{"compound": "C12H8N2O4", "space_group": "P-1", "system": "at a pressure of 2 GPa", "method": "HSEsol", "electron effective mass m* [m0]": 0.86}
{"compound": "Ba2SrZr3O9", "space_group": "Pm", "system": "at the lattice parameters of Ba2SrTi3O9", "method": "PBEsol", "electron effective mass m* [m0]": 0.59}
{"compound": "As4SO7", "space_group": "P-1", "system": "at a pressure of 6 GPa", "method": "rev-vdW-DF2", "remark": "doubtful", "electron effective mass m* [m0]": 1.29}
{"compound": "Ga2Al4P3Sb3", "space_group": "P-4m2", "method": "HSE12s", "electron effective mass m* [m0]": 0.19}
{"compound": "KCN5O2", "space_group": "Cc", "system": "-1% (001) biaxial strain", "method": "HSE06", "remark": "doubtful", "electron effective mass m* [m0]": 5.72}
{"compound": "wurtzite magnesium telluride", "system": "uniaxial strain ε = -4.5% along [11-20]", "method": "r2SCAN", "electron effective mass m* [m0]": 0.19}
{"compound": "SrTiIrGa", "space_group": "F-43m", "method": "LDA", "remark": "doubtful", "electron effective mass m* [m0]": 0.94}
{"compound": "PbLaBiZrO6", "space_group": "R3", "method": "vdW-DF2", "electron effective mass m* [m0]": 0.99}
{"compound": "C10H5Cl2NO2", "space_group": "P-1", "system": "at a pressure of 1 GPa", "method": "LDA", "remark": "doubtful", "electron effective mass m* [m0]": 6.37}
{"compound": "rock-salt aluminum nitride", "method": "HSE12", "electron effective mass m* [m0]": 0.38}
{"compound": "La2YLuO6", "space_group": "Pm", "method": "r2SCAN", "electron effective mass m* [m0]": 1.22}
{"compound": "InSbF6", "space_group": "C2/m", "system": "uniaxial strain ε = +1.5% along [100]", "method": "LDA", "electron effective mass m* [m0]": 0.47}
{"compound": "CdZrN2", "space_group": "I41/amd", "method": "LDA", "electron effective mass m* [m0]": 0.21}
{"compound": "beta-tetrathiafulvalene (C6H4S4)", "system": "at a pressure of 1 GPa", "method": "rVV10", "remark": "doubtful", "electron effective mass m* [m0]": 2.72}
{"compound": "LiGaGeO4", "space_group": "I-4", "method": "HSE06", "electron effective mass m* [m0]": 0.42}
{"compound": "Li2MnSiSe4", "space_group": "I-42m", "system": "+2.25% (001) biaxial strain", "method": "PBEsol", "electron effective mass m* [m0]": 1.44}